Simulation summary

Task: estimate the DFT-PBEsol result for the (112) surface of SrPd2As2 in I4/mmm.
Answer: surface formation energy 0.78 J/m²

Task: estimate the DFT-r2SCAN result for the (100) surface of RhSn in P213.
Answer: surface formation energy 1.09 J/m²

Task: estimate the DFT-r2SCAN result for CoRuTe4 in P2_1/c (treated as non-magnetic).
Answer: V/N 21.6 Å^3/atom

Task: estimate the DFT-HSE06 result for CrC7O5NHF2 in P-1.
Answer: calculated VBM–CBM gap 4.61 eV